DFT results

| Compound | Symmetry | Theory | Remark | Mixing energy relative to ScS and ScSe in the Fm3̄m structure [meV/atom] |
|---|---|---|---|---|
| Sc4SeS3 | Pm-3m | SCAN | doubtful: it includes the strain energy of another functional's geometry | 21.38 |